DFT results

Formula & Symmetry & System & Method & Remark & Vacuum work function [eV] \\
\hline
(100) CuSr$_2$ surface & I4/mcm, tetragonal & film thickness 11.4 Å & N12 & doubtful: the cells may differ in a second way, such as a distortion that only some of them made, so their differences needn't come from the stated change & 2.31 \\
(001) NpSb surface & Fm$\bar{3}$m, cubic & film thickness 15.3 Å & DFT (r2SCAN) & - & 3.91 \\
(100) C$_6$Mo$_2$Ti$_3$W surface & C2/m, monoclinic & film thickness 13.7 Å & vdW-DF3-opt2 & - & 4.34 \\
PtPd2Te3Se3 & P3m1 & (11-20) surface, 5.9 Å film & DFT (PBEsol) & - & 5.01 \\
In$_3$Pd$_2$ & - & (100) thin film, thickness t ≈ 11 Å & vdW-DF3-opt1 & - & 4.66 \\
(10$\bar{1}$0) CrRh$_2$ surface & P6$_3$/mmc, hexagonal & film thickness 6.9 Å & DFT (PBEsol) & doubtful & 4.69 \\
(010) As$_2$NNi$_2$Sr$_2$ surface & C2/m, monoclinic & film thickness 4.0 Å & DFT (r2SCAN) & - & 2.62 \\
Fr2WBr6 & Fm-3m & (111) surface, 6.2 Å film & r2SCAN+rVV10 & - & 4.03 \\
(010) CoFe$_3$Mn surface & Cm, monoclinic & film thickness 7.9 Å & hybrid DFT (HSE06) & doubtful & 4.82 \\
CrRh5 & P-62m & (10-10) surface, 16.0 Å film & DFT (r2SCAN) & - & 4.46 \\
SrCuZn2Ga & Imm2 & (100) surface, 8.5 Å film & hybrid DFT (HSE06) & - & 3.37 \\
(101) AlRh$_5$ surface & P4/mmm, tetragonal & film thickness 10.6 Å & r2SCAN+SOC & - & 4.53 \\
(110) LaSb surface & P4/mmm, tetragonal & film thickness 14.6 Å & hybrid DFT (HSE06) & doubtful & 3.50 \\
Nb2MnPd & P4/mmm & (110) surface, 8.1 Å film & hybrid DFT (HSE06) & - & 4.15 \\
(11$\bar{2}$0) Al$_4$PtRu$_3$ surface & R$\bar{3}$m, rhombohedral & film thickness 6.3 Å & r2SCAN+SOC & - & 4.77 \\
(11$\bar{2}$0) C$_3$Si$_5$ surface & P3m1, trigonal & film thickness 6.3 Å & DFT (PBEsol) & - & 4.75 \\
(10$\bar{1}$1) Ga$_2$Pt$_2$Rh surface & P$\bar{3}$m1, trigonal & film thickness 8.8 Å & DFT (LDA) & - & 5.37 \\
(0001) Au$_2$Bi$_3$ surface & P6$_3$/mmc, hexagonal & film thickness 6.7 Å & DFT (LDA) & - & 4.45 \\
(100) CuMg$_4$Pt surface & I422, tetragonal & film thickness 12.8 Å & optB88-vdW & - & 3.62 \\
(100) In$_8$Sn$_3$ surface & C2/m, monoclinic & film thickness 10.2 Å & HSE12 & - & 3.86 \\
(10$\bar{1}$0) Hf$_6$NiSe$_2$ surface & P$\bar{6}$2m, hexagonal & film thickness 19.0 Å & DFT (PBEsol) & - & 3.81 \\
(001) Rh$_2$Sn surface & Pnma, orthorhombic & film thickness 8.0 Å & DFT (PBEsol) & - & 4.68 \\
MgZn6Ga2 & Immm & (010) surface, 14.9 Å film & DFT (r2SCAN) & - & 4.36 \\
(001) As$_2$Ta surface & I4/mmm, tetragonal & film thickness 8.5 Å & MS1 & - & 4.84 \\